When monoclinic Ca2SbBr (C2/c) is calculated with HSE06, the calculated electronic band gap is 1.7 eV.
We ran r2SCAN+rVV10 on rhombohedral Tl3SrGa3I8 (R-3m) and found that its electric field gradient V_zz at Ga is 0.177 ×10²¹ V/m², its (V_xx − V_yy)/V_zz at the Ga site is 0.37, its Ga quadrupolar coupling constant C_Q (absolute value) is 0.733 MHz and its highest ν_NQR(Ga) is 0.375 MHz.
When cubic Fe7Co (Im-3m) is calculated with r²SCAN, the d_NN(Fe–Co) is 2.47 Å and the Fe–Fe nearest-neighbor distance is 2.47 Å.
When tetragonal MgTi2Al2 (P4/mbm) is calculated with r²SCAN, the 3d orbital population per Ti atom (occupied states) is 3.1, the titanium 3d band centre (filled states only, Fermi level at zero) is -1.37 eV, the 3p orbital population per Al atom (occupied states) is 2.6 and the aluminum 3p band centre (filled states only, Fermi level at zero) is -2.74 eV.
When tetragonal BaAg2CrS4 (I-42m) is calculated with HSE06, the calculated lowest direct bandgap is 1.24 eV.
We ran r²SCAN on orthorhombic Sc2ZrO (Cmmm) and found that its K_0 is 92 GPa.
We ran r2SCAN shifted to the HSE06 gap on monoclinic LiIn(SeO4)2 (C2/m) and found that its threshold energy for direct absorption of 1 per micrometer is 5.32 eV, its calculated absorption onset relative to the band gap is 0.90 eV, its threshold energy for direct absorption of 10 per micrometer is 5.93 eV, its direct absorption coefficient at 589 nm is 0.00 per μm and its η_max of an ideal 0.5 μm thick solar cell (direct transitions only) is 0.0 %.
When CH5N7O3 (C2/c) is calculated with HSE06, the calculated lowest direct bandgap is 5.24 eV and the calculated energy gap including spin-orbit interaction is 5.13 eV.